Calculated properties

compound & case & functional & result \\
\hline
exit-channel complex of the gas-phase SiH$_{3}$N(CH$_{3}$)$_{2}$ + BBr$_{3}$ → SiH$_{2}$BrN(CH$_{3}$)$_{2}$ + BHBr$_{2}$ ligand exchange & spin singlet & ωB97X-D3(BJ) & S$_{rel}$ (298 K, 1 bar, separated reactants as zero) -196.6 J/(mol K); additional inter-reactant N–B bond distance 1.62 Å; MBO of the extra N–B bond between the two reactants 0.80; additional inter-reactant Si–Br bond distance 3.05 Å; MBO of the extra Si–Br bond between the two reactants 0.16; sum of Hirshfeld atomic charges Σq over the fragment from reactant 1 0.34 e \\
the reactant complex of the gas-phase ligand exchange Rh(hfac)(CO)2 + AlH(CH3)2 → RhH(CO)2 + Al(hfac)(CH3)2 & singlet; hfac: hexafluoroacetylacetonate & ωB97X-D3(BJ) & S$_{rel}$ (298 K, 1 bar, separated reactants as zero) -185.3 J/(mol K); additional inter-reactant Rh–Al bond distance 2.47 Å; MBO of the extra Rh–Al bond between the two reactants 0.49; additional inter-reactant Rh–C bond distance 2.08 Å; MBO of the extra Rh–C bond between the two reactants 0.93; sum of Hirshfeld atomic charges Σq over the fragment from reactant 1 0.13 e \\
the reactant complex of the gas-phase abstraction MoHCp(CO)3 + Cl → MoCp(CO)3 + HCl & doublet & ωB97X-D3(BJ) & S$_{rel}$ (298 K, 1 bar, separated reactants as zero) -106.4 J/(mol K); additional inter-reactant Mo–Cl bond distance 2.69 Å; MBO of the extra Mo–Cl bond between the two reactants 0.76; sum of Hirshfeld atomic charges Σq over the fragment from reactant 1 0.41 e; fragment spin population of reactant 1 0.81 \\
product complex of the gas-phase abstraction Ru(chd)(CO)3 + O → Ru(cyclo[CH2CHCHCHCHCH])(CO)3 + OH & triplet; chd: 1,3-cyclohexadiene & ωB97X-D3(BJ) (ωB97X-V for some structures) & S$_{rel}$ (298 K, 1 bar, separated reactants as zero) -93.1 J/(mol K) \\
the product complex of the gas-phase reaction CoCp(CO)2 + SiH(OSiH3)3 → CoH(CO)2 + Si(OSiH3)3(cyclo[CHCHCHCHCH]) & singlet; second reactant: a molecular model of a hydride; surface modeled: silica & ωB97X-D3(BJ) & S$_{rel}$ (298 K, 1 bar, separated reactants as zero) -215.3 J/(mol K); sum of Hirshfeld atomic charges Σq over the fragment from reactant 1 0.09 e \\